DFT results

| formula | space group | case | method | result |
|---|---|---|---|---|
| In2Ga2BSb5 | I-4m2 | - | MACE-MPA-0 (machine-learned potential) | lowest q = 0 optical phonon frequency ν$_{opt}$ (minus sign if imaginary) 37.01 cm⁻¹ |
| Sr$_4$GeTeI$_2$ | P2/m | -3% [100] uniaxial strain | HISS | computed band gap 0.81 eV |
| LuZnPO | R-3m | - | DFT-PBEsol | hole conductivity effective mass (directional harmonic mean) 0.339 m_0; G$_H$ 62.21 GPa; Hill Young's modulus E$_H$ 157.8 GPa; single-crystal elastic constant C11 205.3 GPa; single-crystal elastic constant C12 82.72 GPa |
| AlRhF$_6$ | R-3 | - | rev-vdW-DF2 | atomic volume 11.1 Å³/atom |